Relaxed structures from a DFT study of these cases:
- a Ga vacancy with added H near the interface of amorphous SiO2 on β-Ga2O3(-201)
- a Ga vacancy near the interface of amorphous SiO2 on β-Ga2O3(-201)

They can include metastable forms and reference structures, such as a clean host or a free molecule. Learned potentials proposed many of the starting structures, and made any amorphous part.

A periodic cell (Ga59O156Si33, charge -1), relaxed in r2SCAN:
248
Lattice="10.5862 0 0 0.3246 10.5813 0 0 0 27.0751" pbc="T T T"
Ga 4.137 6.86 0.323
Ga 8.03 0.598 0.399
Ga 10.302 2.895 0.67
Ga 1.799 4.774 0.7
O 9.823 1.11 0.839
O 3.557 5.175 0.825
O 5.867 7.185 0.91
O 8.086 9.396 0.905
O 1.478 3.027 1.095
O 8.999 6.54 1.067
O 2.102 0.327 1.218
O 10.798 8.883 1.272
O 6.974 1.654 1.418
O 3.07 8.013 1.391
Ga 6.415 8.848 1.36
O 4.158 2.386 1.474
O 6.336 4.485 1.462
O 5.169 10.12 1.522
O 9.106 3.875 1.583
O 0.875 5.992 1.691
Ga 4.6 4.096 2.222
Ga 0.2 0.076 2.29
Ga 7.48 3.247 2.326
Ga 6.629 6.11 2.341
Ga 9.079 8.458 2.285
Ga 5.351 1.218 2.355
Ga 2.517 2.102 2.405
Ga 3.572 9.608 2.439
Ga 1.528 7.546 2.46
Ga 9.735 5.47 2.564
O 7.252 7.993 2.987
O 0.829 1.54 3.295
O 1.755 9.319 3.333
O 9.568 10.056 3.257
O 3.019 3.693 3.382
O 5.125 5.682 3.396
O 10.095 7.288 3.426
O 3.529 0.746 3.455
O 5.818 2.878 3.459
O 7.993 5.311 3.466
O 6.415 0.082 3.623
O 8.583 2.273 3.641
O 0.192 4.378 3.728
O 4.602 8.524 3.672
O 2.393 6.532 3.794
Ga 8.077 0.605 4.171
Ga 10.273 2.686 4.213
Ga 1.9 4.822 4.258
Ga 4.111 6.87 4.313
Ga 6.251 9.036 4.287
Ga 1.597 9.423 5.243
Ga 3.446 0.93 5.31
Ga 5.622 3.091 5.274
Ga 7.805 5.229 5.321
Ga 9.987 7.326 5.308
O 5.138 1.4 5.84
O 7.32 3.545 5.848
O 1.091 7.765 5.838
O 3.281 9.822 5.837
O 9.502 5.652 5.881
O 0.086 0.056 5.956
O 7.925 0.71 6.034
O 2.284 2.161 6.019
O 8.752 8.504 5.981
O 10.12 2.825 6.069
O 4.475 4.277 6.075
O 1.738 4.939 6.108
O 6.617 6.418 6.056
O 6.059 9.148 6.098
O 3.927 7.041 6.151
Ga 9.436 10.048 7.011
Ga 6.134 0.359 7.09
Ga 0.736 1.572 7.054
Ga 8.334 2.479 7.091
Ga 2.93 3.676 7.107
Ga 10.525 4.569 7.133
Ga 2.121 6.673 7.124
Ga 7.247 7.91 7.141
Ga 5.098 5.791 7.165
Ga 4.288 8.79 7.17
O 9.539 1.212 8.058
O 6.805 1.868 8.134
O 1.161 3.318 8.097
O 8.955 3.99 8.146
O 0.548 6.115 8.094
O 2.716 8.213 8.107
O 7.659 9.678 8.052
O 4.901 10.36 8.095
O 1.752 0.48 8.247
O 3.348 5.432 8.155
O 5.543 7.58 8.209
O 10.447 8.961 8.196
O 3.959 2.588 8.311
O 6.134 4.71 8.344
O 8.249 6.844 8.396
Ga 1.534 9.405 8.842
Ga 3.413 0.937 8.947
Ga 9.969 7.307 8.884
Ga 5.623 3.037 8.956
Ga 7.797 5.16 9.021
Ga 9.428 1.302 9.915
Ga 7.429 9.926 9.87
Ga 1.064 3.418 9.972
Ga 3.263 5.563 10.03
Ga 5.465 7.744 10.116
O 9.158 10.229 10.424
O 0.503 1.767 10.492
O 2.736 3.875 10.55
O 4.959 6.037 10.599
O 5.893 0.444 10.673
O 3.146 1.122 10.743
O 10.42 4.571 10.707
O 9.99 7.408 10.675
O 4.189 8.888 10.715
O 1.357 9.46 10.658
O 5.52 3.184 10.792
O 7.587 4.993 10.845
O 2.08 6.726 10.771
O 7.036 8.407 10.844
O 8.351 2.273 11.118
Ga 10.238 9.093 11.607
Ga 0.434 6.159 11.666
Ga 2.618 8.36 11.714
Ga 8.924 4.031 11.774
Ga 5.893 4.842 11.782
Ga 1.511 0.704 11.874
Ga 6.389 1.829 11.933
Ga 4.617 10.456 11.901
Ga 3.586 2.797 11.955
O 10.454 0.181 12.573
Ga 7.421 9.262 12.662
O 2.942 9.983 12.691
O 4.726 1.544 12.765
O 4.256 4.413 12.783
O 0.787 7.82 12.795
Ga 9.069 1.259 12.851
O 1.964 2.309 12.883
O 1.422 5.06 12.932
O 9.383 5.561 12.869
O 7.397 0.608 13.008
O 9.08 8.803 13.018
O 6.842 3.561 13.111
O 3.462 7.27 13.069
O 6.099 6.32 13.195
O 5.679 9.351 13.189
O 9.664 2.951 13.252
Ga 3.062 5.573 13.49
O 7.311 7.118 13.469
Ga 0.786 3.473 13.675
Ga 5.011 7.804 13.796
Si 8.567 6.185 14.101
Si 0.336 7.901 14.367
Si 6.873 3.76 14.742
O 9.544 7.165 14.938
O 0.741 9.354 14.935
O 7.836 5.054 15.015
O 1.412 6.871 15.059
O 7.488 2.424 15.435
O 0.675 4.146 15.392
O 5.426 3.99 15.488
O 4.87 7.313 15.501
O 9.174 0.387 15.61
O 3.06 5.208 15.577
Si 1.386 5.491 15.878
Si 0.4 10.436 16.062
O 1.085 1.131 16.275
Si 8.015 1.236 16.37
O 3.133 2.843 16.399
Si 4.085 4.144 16.354
Si 4.83 8.098 16.86
O 3.889 9.438 16.874
O 6.782 0.376 16.979
Si 2.031 2.03 17.262
O 6.36 8.504 17.252
O 0.881 5.846 17.36
O 0.433 9.585 17.433
O 8.839 1.766 17.656
O 4.386 4.633 17.883
O 4.185 7.206 18.066
Si 6.697 9.837 18.089
O 2.965 1.119 18.205
O 8.002 4.151 18.183
O 1.202 2.957 18.314
Si 3.753 10.18 18.32
Si 10.707 6.263 18.72
O 9.082 6.436 18.683
Si 8.379 2.729 18.84
Si 4.8 5.92 18.807
O 6.403 6.13 18.81
Si 0.943 9.217 18.914
O 5.294 10.178 18.896
Si 7.838 5.481 19.09
O 2.523 9.491 19.145
O 7.935 9.564 19.104
O 0.718 7.656 19.237
O 7.036 2.167 19.569
Si 0.545 3.462 19.714
O 9.639 2.841 19.845
O 0.462 5.075 19.75
O 10.525 10.092 19.856
O 4.255 5.863 20.332
Si 8.987 9.812 20.314
O 7.854 5.01 20.641
Si 6.948 1.558 21.078
O 1.333 3.077 21.054
O 8.133 0.481 21.168
O 5.514 0.857 21.335
O 9.081 8.556 21.337
O 3.326 10.264 21.716
Si 4.364 5.582 21.939
Si 7.281 4.373 22.019
O 3.516 2.301 22.063
O 7.32 2.757 22.087
Si 4.121 0.825 22.154
O 5.712 4.722 22.179
Si 2.31 3.332 22.308
O 3.005 4.79 22.351
O 0.887 8.774 22.533
Si 9.828 8.652 22.781
Si 2.163 9.77 22.805
O 4.501 6.875 22.911
O 8.257 4.933 23.17
O 1.178 0.581 23.259
O 9.296 10.004 23.515
O 9.33 7.343 23.595
O 4.465 0.589 23.717
O 1.492 3.073 23.708
O 3.053 9.195 24.02
Si 8.271 6.223 24.146
O 6.734 6.655 24.256
Si 0.948 1.699 24.384
Si 5.227 7.213 24.358
O 5.548 8.806 24.534
Si 4.397 9.907 24.629
O 9.959 1.595 24.753
Si 9.021 0.242 24.908
O 8.72 5.789 25.619
O 4.302 6.756 25.584
O 7.704 0.727 25.674
O 1.724 1.383 25.782
O 9.954 9.695 25.918
O 4.113 10.417 26.137
O 0.239 7.221 26.3
O 1.827 9.348 26.331
Si 2.289 0.137 26.672
O 0.15 4.634 26.715
Si 0.393 8.766 26.703
Si 9.803 6.03 26.776

A periodic cell (Ga59O156Si33, charge -1), relaxed in r2SCAN:
248
Lattice="10.5862 0 0 0.3246 10.5813 0 0 0 27.0751" pbc="T T T"
Ga 4.154 6.873 0.328
Ga 8.048 0.606 0.406
Ga 10.324 2.901 0.669
Ga 1.817 4.785 0.699
O 9.842 1.117 0.845
O 3.576 5.186 0.832
O 5.886 7.194 0.915
O 8.107 9.405 0.916
O 1.5 3.038 1.097
O 9.011 6.535 1.069
O 2.117 0.333 1.22
O 10.81 8.886 1.279
O 6.998 1.666 1.427
O 3.092 8.024 1.403
Ga 6.434 8.857 1.361
O 4.181 2.397 1.48
O 6.362 4.494 1.469
O 5.19 10.132 1.524
O 9.134 3.877 1.594
O 0.899 6 1.698
Ga 4.624 4.108 2.226
Ga 0.224 0.086 2.291
Ga 7.505 3.257 2.335
Ga 6.657 6.12 2.344
Ga 9.1 8.472 2.296
Ga 5.374 1.229 2.359
Ga 2.539 2.114 2.408
Ga 3.593 9.621 2.442
Ga 1.548 7.556 2.465
Ga 9.761 5.477 2.564
O 7.274 8.003 2.994
O 0.854 1.549 3.298
O 1.777 9.33 3.338
O 9.594 10.067 3.267
O 3.045 3.702 3.391
O 5.152 5.693 3.402
O 10.118 7.297 3.43
O 3.552 0.758 3.46
O 5.842 2.89 3.467
O 8.02 5.323 3.472
O 6.441 0.096 3.627
O 8.608 2.285 3.652
O 0.217 4.391 3.739
O 4.625 8.539 3.679
O 2.417 6.544 3.803
Ga 8.103 0.617 4.178
Ga 10.301 2.696 4.216
Ga 1.926 4.832 4.265
Ga 4.136 6.882 4.313
Ga 6.275 9.051 4.288
Ga 1.624 9.437 5.246
Ga 3.477 0.943 5.317
Ga 5.654 3.101 5.281
Ga 7.84 5.241 5.326
Ga 10.019 7.337 5.31
O 5.169 1.41 5.849
O 1.124 7.775 5.842
O 3.309 9.833 5.837
O 7.35 3.559 5.855
O 9.536 5.665 5.891
O 0.121 0.067 5.972
O 7.961 0.721 6.04
O 2.314 2.171 6.03
O 8.791 8.513 5.993
O 10.157 2.832 6.073
O 4.504 4.283 6.09
O 1.775 4.951 6.119
O 6.652 6.428 6.066
O 6.096 9.165 6.099
O 3.966 7.048 6.158
Ga 9.474 10.058 7.026
Ga 6.167 0.368 7.103
Ga 0.771 1.579 7.073
Ga 8.374 2.486 7.086
Ga 2.96 3.677 7.119
Ga 10.562 4.579 7.135
Ga 2.154 6.689 7.123
Ga 7.288 7.925 7.146
Ga 5.137 5.798 7.163
Ga 4.32 8.807 7.163
O 9.573 1.226 8.072
O 6.844 1.884 8.131
O 1.188 3.334 8.111
O 8.997 3.993 8.144
O 0.593 6.12 8.115
O 2.758 8.22 8.113
O 7.706 9.694 8.062
O 4.926 10.37 8.096
O 3.385 5.451 8.175
O 5.597 7.629 8.208
O 10.495 8.964 8.2
O 1.794 0.493 8.266
O 3.986 2.592 8.324
O 6.157 4.721 8.352
O 8.28 6.841 8.403
Ga 5.655 3.04 8.949
Ga 9.999 7.315 8.885
Ga 1.582 9.414 8.858
Ga 3.455 0.942 8.986
Ga 7.834 5.15 9.022
Ga 9.457 1.335 9.932
Ga 7.519 9.974 9.889
Ga 1.056 3.447 9.989
Ga 3.175 5.57 10.026
Ga 5.547 7.911 10.089
O 4.965 6.116 10.41
O 9.246 10.237 10.416
O 0.523 1.798 10.51
O 2.739 3.876 10.55
O 5.896 0.456 10.575
O 10.422 4.607 10.748
O 10.001 7.43 10.675
O 1.431 9.482 10.67
O 3.167 1.133 10.78
O 5.51 3.126 10.792
O 7.596 4.857 10.812
O 2.104 6.75 10.836
O 7.15 8.453 10.85
O 4.21 8.908 10.766
O 8.352 2.248 11.164
Ga 10.325 9.117 11.581
Ga 0.426 6.197 11.712
Ga 8.948 4.059 11.834
O 5.59 6.423 11.767
Ga 2.65 8.358 11.838
Ga 1.535 0.71 11.886
Ga 6.428 1.698 11.897
Ga 5.97 4.603 11.861
Ga 3.588 2.769 11.98
Ga 4.633 10.426 11.987
O 10.475 0.197 12.565
O 2.949 10.006 12.745
O 4.779 1.526 12.775
O 4.223 4.391 12.781
O 0.825 7.844 12.761
Ga 7.489 9.044 12.756
Ga 9.078 1.252 12.872
O 1.973 2.307 12.91
O 1.406 5.057 12.929
O 9.207 5.638 12.918
O 7.451 0.475 12.959
O 9.249 8.745 13.1
O 6.821 3.546 13.187
O 3.539 7.292 13.19
O 5.713 9.345 13.184
O 9.664 2.955 13.266
Ga 3.046 5.597 13.505
O 7.052 7.175 13.585
Ga 0.791 3.47 13.704
Ga 5.219 7.705 13.795
Si 8.319 6.275 14.136
Si 10.618 7.984 14.253
Si 6.771 3.77 14.822
O 0.615 9.364 14.905
O 1.143 6.894 14.963
O 9.325 7.203 15.003
O 7.664 5.097 15.072
O 0.588 4.152 15.393
O 7.38 2.438 15.502
O 5.287 4.002 15.478
O 2.936 5.284 15.55
O 4.91 7.206 15.503
O 9.085 0.421 15.58
Si 1.228 5.559 15.814
Si 10.894 10.439 16.031
O 0.993 1.137 16.24
O 2.993 2.897 16.347
Si 3.94 4.197 16.337
Si 7.941 1.231 16.395
Si 4.815 8.046 16.83
O 3.872 9.388 16.81
O 6.72 0.355 16.993
Si 1.95 2.027 17.224
O 0.792 5.873 17.329
O 6.334 8.473 17.254
O 0.326 9.607 17.414
O 8.786 1.737 17.676
O 4.256 4.644 17.875
O 2.946 1.102 18.085
O 4.141 7.208 18.062
Si 6.638 9.809 18.095
O 7.977 4.137 18.179
Si 3.702 10.155 18.24
O 1.147 2.915 18.329
Si 10.632 6.276 18.694
O 9.006 6.447 18.685
Si 4.723 5.91 18.804
O 6.331 6.074 18.794
Si 8.339 2.719 18.851
Si 0.87 9.227 18.879
O 5.221 10.149 18.872
Si 7.781 5.467 19.082
O 2.453 9.507 19.072
O 7.867 9.555 19.127
O 0.648 7.668 19.216
O 6.99 2.171 19.578
Si 0.493 3.465 19.71
O 0.4 5.077 19.713
O 10.47 10.094 19.849
O 9.593 2.833 19.861
O 4.199 5.863 20.337
Si 8.938 9.808 20.318
O 7.806 5.001 20.636
Si 6.905 1.554 21.082
O 1.278 3.114 21.061
O 8.09 0.478 21.178
O 5.472 0.846 21.323
O 9.043 8.555 21.345
O 3.284 10.251 21.701
Si 4.329 5.582 21.942
O 3.467 2.296 22.024
Si 7.242 4.367 22.018
Si 4.074 0.821 22.131
O 7.272 2.751 22.097
O 5.674 4.721 22.18
Si 2.275 3.336 22.303
O 2.976 4.79 22.37
O 0.858 8.765 22.532
Si 9.799 8.646 22.781
Si 2.133 9.76 22.8
O 4.48 6.875 22.915
O 8.221 4.929 23.166
O 1.152 0.572 23.262
O 9.274 9.997 23.524
O 9.31 7.335 23.597
O 4.413 0.601 23.699
O 1.476 3.065 23.713
O 3.029 9.191 24.015
Si 8.251 6.215 24.146
O 6.719 6.657 24.274
Si 0.932 1.692 24.385
Si 5.213 7.223 24.353
O 5.533 8.819 24.503
Si 4.374 9.911 24.612
O 9.943 1.596 24.758
Si 9.012 0.24 24.912
O 8.718 5.776 25.616
O 4.294 6.781 25.591
O 7.698 0.72 25.687
O 1.709 1.376 25.786
O 9.961 9.703 25.924
O 4.111 10.416 26.127
O 0.233 7.224 26.298
O 1.834 9.34 26.344
Si 2.291 0.135 26.672
O 0.163 4.64 26.718
Si 0.395 8.766 26.706
Si 9.802 6.028 26.77

A periodic cell (Ga59O156Si33, charge -1), relaxed in r2SCAN:
248
Lattice="10.5862 0 0 0.3246 10.5813 0 0 0 27.0751" pbc="T T T"
Ga 4.13 6.866 0.332
Ga 8.022 0.602 0.406
Ga 10.296 2.897 0.685
Ga 1.791 4.779 0.709
O 9.816 1.111 0.842
O 3.549 5.18 0.828
O 5.86 7.191 0.915
O 8.079 9.401 0.912
O 1.474 3.029 1.095
O 8.988 6.538 1.072
O 2.095 0.327 1.217
O 10.79 8.884 1.279
O 6.967 1.662 1.422
O 3.062 8.018 1.401
Ga 6.407 8.854 1.369
O 4.152 2.392 1.482
O 6.331 4.49 1.47
O 5.161 10.128 1.527
O 9.099 3.879 1.592
O 0.867 5.996 1.7
Ga 4.594 4.103 2.23
Ga 0.193 0.081 2.298
Ga 7.473 3.252 2.338
Ga 6.623 6.115 2.348
Ga 9.071 8.466 2.295
Ga 5.345 1.225 2.363
Ga 2.51 2.109 2.412
Ga 3.563 9.616 2.448
Ga 1.518 7.551 2.471
Ga 9.727 5.474 2.574
O 7.244 7.999 2.994
O 0.821 1.548 3.299
O 1.745 9.328 3.342
O 9.561 10.062 3.266
O 3.01 3.701 3.388
O 5.115 5.691 3.399
O 10.087 7.294 3.432
O 3.518 0.753 3.461
O 5.813 2.885 3.468
O 7.985 5.316 3.474
O 6.412 0.088 3.628
O 8.579 2.275 3.649
O 0.185 4.38 3.736
O 4.595 8.532 3.678
O 2.385 6.538 3.803
Ga 8.072 0.61 4.186
Ga 10.266 2.69 4.229
Ga 1.891 4.828 4.268
Ga 4.103 6.878 4.32
Ga 6.243 9.044 4.295
Ga 3.431 0.943 5.318
Ga 5.619 3.097 5.285
Ga 7.801 5.234 5.333
Ga 9.979 7.339 5.317
Ga 1.585 9.437 5.255
O 5.126 1.406 5.839
O 1.084 7.776 5.846
O 3.272 9.832 5.844
O 7.317 3.549 5.857
O 9.498 5.664 5.886
O 0.077 0.068 5.976
O 7.918 0.718 6.046
O 2.268 2.171 6.029
O 8.748 8.518 5.991
O 10.109 2.832 6.084
O 4.468 4.286 6.08
O 1.727 4.949 6.117
O 6.611 6.427 6.059
O 6.053 9.158 6.105
O 3.922 7.052 6.158
Ga 9.429 10.066 7.036
Ga 6.125 0.369 7.094
Ga 0.717 1.585 7.082
Ga 8.328 2.488 7.119
Ga 2.919 3.686 7.112
Ga 10.515 4.582 7.145
Ga 2.113 6.685 7.133
Ga 7.245 7.918 7.145
Ga 5.094 5.8 7.169
Ga 4.281 8.8 7.176
O 9.525 1.224 8.099
O 6.782 1.88 8.126
O 1.149 3.328 8.112
O 8.944 4.014 8.148
O 0.542 6.127 8.11
O 2.71 8.224 8.117
O 7.655 9.686 8.06
O 4.894 10.369 8.099
O 3.339 5.444 8.156
O 5.541 7.593 8.214
O 10.44 8.969 8.211
O 1.747 0.492 8.261
O 3.949 2.602 8.313
O 6.13 4.726 8.351
O 8.242 6.857 8.404
Ga 3.41 0.95 8.949
Ga 9.959 7.317 8.898
Ga 1.527 9.419 8.851
Ga 5.616 3.054 8.956
Ga 7.791 5.172 9.042
Ga 7.444 9.923 9.876
Ga 9.388 1.332 9.988
Ga 1.049 3.417 9.989
Ga 3.244 5.573 10.027
Ga 5.466 7.754 10.117
O 0.488 1.77 10.522
O 9.162 10.229 10.451
O 2.72 3.889 10.559
O 4.935 6.057 10.6
O 5.911 0.439 10.678
O 3.158 1.138 10.748
O 10.394 4.555 10.734
O 9.968 7.415 10.694
O 4.2 8.902 10.726
O 1.36 9.468 10.668
O 5.485 3.207 10.788
O 2.066 6.735 10.781
O 7.579 5.057 10.866
O 7.043 8.407 10.858
O 8.214 2.377 10.967
Ga 10.247 9.105 11.618
Ga 0.413 6.151 11.663
Ga 2.624 8.377 11.712
Ga 8.874 3.978 11.782
Ga 5.886 4.864 11.762
Ga 1.526 0.727 11.881
Ga 6.467 1.844 11.886
Ga 3.625 2.803 11.938
Ga 4.641 10.478 11.911
O 10.498 0.161 12.611
O 4.787 1.564 12.749
Ga 7.425 9.248 12.657
O 2.962 10.001 12.694
O 4.262 4.429 12.785
O 0.768 7.818 12.797
O 1.99 2.324 12.887
O 1.403 5.067 12.932
O 9.371 5.496 12.905
O 7.426 0.612 13.008
O 6.854 3.595 13.1
O 3.443 7.286 13.08
O 9.102 8.866 13.073
O 9.652 2.852 13.249
O 6.1 6.35 13.175
O 5.69 9.358 13.208
Ga 9.136 1.074 13.285
Ga 3.049 5.578 13.46
O 7.324 7.12 13.454
Ga 0.763 3.467 13.64
Ga 5 7.813 13.792
Si 8.549 6.162 14.11
Si 0.292 7.903 14.356
Si 6.836 3.785 14.726
O 9.509 7.161 14.94
O 7.798 5.066 15.046
O 0.708 9.353 14.951
O 1.369 6.885 15.065
O 7.434 2.438 15.425
O 0.646 4.14 15.365
O 9.207 0.521 15.468
O 5.395 4.011 15.471
O 4.868 7.295 15.496
O 3.027 5.224 15.56
Si 1.352 5.488 15.849
Si 0.405 10.471 16.039
O 1.099 1.142 16.259
Si 8 1.263 16.338
Si 4.057 4.172 16.336
O 3.12 2.862 16.379
Si 4.826 8.088 16.848
O 3.893 9.436 16.842
O 6.831 0.324 16.937
O 6.359 8.484 17.245
Si 2.038 2.048 17.254
O 0.851 5.816 17.341
O 0.318 9.672 17.432
O 8.847 1.761 17.616
O 4.353 4.649 17.87
O 4.175 7.221 18.068
Si 6.702 9.818 18.073
O 2.985 1.133 18.178
O 7.974 4.127 18.175
O 1.204 2.959 18.313
Si 3.748 10.186 18.282
Si 10.678 6.261 18.687
O 9.052 6.42 18.659
Si 8.376 2.708 18.82
Si 4.774 5.924 18.806
O 6.379 6.112 18.811
Si 0.897 9.244 18.883
O 5.292 10.182 18.859
Si 7.815 5.462 19.08
O 2.482 9.515 19.075
O 7.926 9.553 19.106
O 0.678 7.676 19.162
O 7.043 2.115 19.541
Si 0.535 3.473 19.706
O 0.439 5.086 19.736
O 9.635 2.83 19.819
O 10.506 10.09 19.874
O 4.226 5.868 20.33
Si 8.968 9.796 20.328
O 7.849 4.996 20.632
Si 6.927 1.539 21.064
O 1.307 3.095 21.053
O 8.104 0.457 21.186
O 5.487 0.848 21.312
O 9.068 8.536 21.341
O 3.304 10.245 21.699
Si 4.348 5.579 21.937
O 3.488 2.288 22.036
Si 7.265 4.365 22.009
Si 4.095 0.814 22.136
O 7.295 2.748 22.059
O 5.697 4.72 22.159
Si 2.293 3.326 22.306
O 2.994 4.781 22.354
O 0.872 8.757 22.532
Si 9.814 8.632 22.787
Si 2.146 9.756 22.799
O 4.488 6.867 22.913
O 1.166 0.572 23.248
O 8.234 4.916 23.168
O 9.28 9.981 23.523
O 9.321 7.318 23.594
O 4.44 0.585 23.7
O 1.48 3.06 23.705
O 3.04 9.187 24.013
Si 8.256 6.205 24.149
O 6.722 6.647 24.255
Si 0.934 1.685 24.379
Si 5.217 7.212 24.359
O 5.539 8.808 24.514
Si 4.383 9.903 24.62
O 9.944 1.582 24.74
Si 9.009 0.231 24.912
O 8.707 5.775 25.622
O 4.294 6.768 25.59
O 7.694 0.719 25.678
O 1.71 1.368 25.776
O 9.95 9.693 25.924
O 4.104 10.411 26.129
O 0.221 7.219 26.302
O 1.821 9.336 26.336
Si 2.281 0.128 26.673
O 0.142 4.635 26.722
Si 0.384 8.761 26.71
Si 9.789 6.026 26.782
